DFT results

GGA-PBEsol predicts that ordered Mg0.6Zn0.4O (space group R-3m, No. 166) (-3% uniaxial strain parallel to [1-100]) has a calculated minimum direct band gap of 2.346 eV.
rigid-ion Morse (force field) gives Ca2TiSnO6 (space group P4/mmm, No. 123) a volume of 12.2 Å^3/atom.
GGA-PBE predicts that Sc5AlN6 (space group C2/m, No. 12) ((001) in-plane biaxial strain of -0.8%) has a volume of 10.9 Å^3/atom.
r²SCAN predicts that Ga3AlAsP2Sb (space group Amm2) has an effective mass of electrons of 0.17 m_e.
PET-MAD-S 1.6 (machine-learned potential) gives HfVN2 (space group P-6m2, No. 187) a lowest q = 0 optical phonon frequency ν_opt (minus sign if imaginary) of 192.1 cm^-1.
GGA-PBEsol predicts that RhCo (space group R-3m) has a net magnetization of 0.00 μB per atom.
WC gives Sc2In (space group P6_3/mmc, No. 194) ((10-10) in-plane biaxial strain of -1.2%) a volume of 22.1 Å^3/atom.
r²SCAN predicts that SnZn4O5 (space group R3m, No. 160) (remark: doubtful: it includes the strain energy of another functional's geometry) has a heat of formation of -1.48 eV per atom.
GGA-PBEsol gives ordered Sn0.5Ge0.25Si0.25O2 (space group C2, No. 5) ((100) in-plane biaxial strain of -0.75%) an E_strained − E_unstrained of 0.304 meV atom⁻¹ and an average in-plane stress (σ_xx + σ_yy)/2 (tensile > 0) of -0.229 GPa.
WC gives B1 magnesium monosulfide an effective mass of electrons of 0.34 m_e.
r²SCAN+D3(BJ) gives cadmium monosulfide (CdS) (space group P6_3mc, No. 186) a lowest q = 0 optical phonon frequency ν_opt (minus sign if imaginary) of 24.81 cm^-1, a ⟨ε_∞⟩ of 5.460 and a long-wavelength refractive index n_∞ averaged over polarisation directions of 2.337. In the lab, CdS (hexagonal, P63mc) shows an electronic permittivity of 5.3 (298 K). In the lab, CdS (wurtzite, P63mc) shows a refractive index of 2.529.
r²SCAN gives ordered Sn1.5Si1.5Ge2C (space group Pmm2, No. 25) a longest Ge–neighbour distance in the first coordination sphere of 2.579 Å.